Simulation summary

At the DFT (PBE) level, orthorhombic tantalum vanadium oxide (TaVO₄) (Cmmm, no. 65) (spins ferromagnetic) shows a formation energy of -2.6 eV per atom. According to DFT (PBEsol), cubic NaLaHfTiO₆ (F4̄3m, no. 216) has a formation energy of -3.2 eV per atom. According to DFT (PBEsol), HfMoTi2O8 (Pmmm) has a formation energy of -2.9 eV per atom. According to DFT (PBE), ScInN2 (C2/m) (remark: doubtful: it includes the strain energy of another functional's geometry) has a formation energy of -0.7 eV per atom. At the DFT-LDA level, hexagonal intermetallic TiAl (P6̄m2, no. 187) shows a formation energy of -0.3 eV per atom. When TiAl (P4/mmm) is measured, the formation enthalpy is -75 kJ/mol. At the DFT (PBE) level, monoclinic intermetallic Rh₁₁Co₄Zn (P2/m, no. 10) shows a formation energy of 0.4 eV per atom. According to PBE+D3(BJ), orthorhombic InGaNAs (I2₁2₁2₁, no. 24) has a formation energy of -0.1 eV per atom. At the MACE-MPA-0+D3(BJ) (machine-learned potential) level, trigonal ordered LuIn₀.₅Ga₀.₅O₃ (P3̄m1, no. 164) shows a formation energy of -2.7 eV per atom. At the PW91 level, orthorhombic intermetallic Ag₄CuNiSn₂ (Pmm2, no. 25) (remark: doubtful: it includes the strain energy of another functional's geometry) shows a formation energy of 0.0 eV per atom. According to DFT (PBE), ErCo6Si6 (P6/mmm) has a formation energy of -0.6 eV per atom. According to PET-MAD-S 1.6 (machine-learned potential), tetragonal ordered Zn₀.₅Cd₀.₅S (P4/mmm, no. 123) has a formation energy of -0.7 eV per atom. According to r2SCAN meta-GGA, Ga5AlP5As (Cm) (remark: doubtful: it includes the strain energy of another functional's geometry) has a formation energy of -0.4 eV per atom.